Computed values

Mn<sub>2</sub>Si<sub>2</sub>Th [No. 139] / PBE / E<sub>f</sub>: -0.61 eV/atom
CrGaLi<sub>2</sub>O<sub>4</sub> [No. 13] / r²SCAN+U / E<sub>f</sub>: -2.33 eV/atom
BHO<sub>2</sub> [No. 19] / r²SCAN / E<sub>f</sub>: -1.97 eV/atom [experiment: BHO2 (phase not stated): formation enthalpy -794.25 kJ/mol, or -2.058 eV/atom (298.15 K)]
Cs2Mn3S4 [Ibam] / HSE06 / E<sub>f</sub>: -1.32 eV/atom
GdAuAl3 [I4mm] / r²SCAN / E<sub>f</sub>: -0.65 eV/atom
AlLa<sub>2</sub>Pt<sub>2</sub> [No. 127] / r²SCAN / E<sub>f</sub>: -1.06 eV/atom
TlBr2 [I41/a] / r²SCAN+rVV10 / E<sub>f</sub>: -0.71 eV/atom
Fe<sub>3</sub>Li<sub>4</sub>O<sub>8</sub>Ti [No. 12] / r²SCAN+U / E<sub>f</sub>: -2.19 eV/atom
K7Mn2O6Br3 [P-6] / r²SCAN / E<sub>f</sub>: -1.92 eV/atom
KHSeO3 [P-1] / r²SCAN+rVV10 / E<sub>f</sub>: -1.31 eV/atom [experiment: KHSeO3 (phase not stated): formation enthalpy -773.49 kJ/mol (polycrystal, 298.15 K, solution calorimetry)]
AlC<sub>6</sub>Sc<sub>7</sub> [No. 146] / r²SCAN+rVV10 / E<sub>f</sub>: -0.59 eV/atom
Mn<sub>4</sub>Na<sub>3</sub>O<sub>8</sub> [No. 12] / r²SCAN / E<sub>f</sub>: -2.07 eV/atom
AgMgSc [No. 123] / r²SCAN / E<sub>f</sub>: -0.15 eV/atom
TiNi6Al [P4/mmm] / r²SCAN / E<sub>f</sub>: -0.36 eV/atom
GaLiO<sub>2</sub> [No. 122] / HSE06 / E<sub>f</sub>: -2.10 eV/atom
FeLiMo<sub>2</sub>O<sub>8</sub> [No. 2] / r²SCAN+U / E<sub>f</sub>: -1.97 eV/atom
BaCuLuTe<sub>3</sub> [No. 63] / r²SCAN+rVV10 / E<sub>f</sub>: -1.42 eV/atom
B<sub>2</sub>TaW [No. 38] / PBE / E<sub>f</sub>: -0.61 eV/atom
KTiAs [P4/nmm] / r²SCAN+rVV10 / E<sub>f</sub>: -0.70 eV/atom
AuCsS<sub>3</sub> [No. 11] / r²SCAN+rVV10 / E<sub>f</sub>: -0.55 eV/atom
BaMgI4 [P4/nbm] / r²SCAN+rVV10 / E<sub>f</sub>: -1.59 eV/atom
Mg<sub>2</sub>NiSc<sub>3</sub>Si<sub>3</sub> [No. 38] / r²SCAN / E<sub>f</sub>: -0.64 eV/atom
double perovskite Ba<sub>2</sub>NiO<sub>6</sub>W / r²SCAN+U / E<sub>f</sub>: -2.62 eV/atom
VRe5B3 [P2], no spin / r²SCAN / E<sub>f</sub>: -0.37 eV/atom